Task: estimate the DFT-HSE06 result for the (001) surface of NaTlO₂ [I4₁/amd, #141] (film 9.4 angstroms in thickness) (remark: doubtful: it includes the strain energy of another functional's geometry).
Answer: specific surface energy 1.03 J m⁻²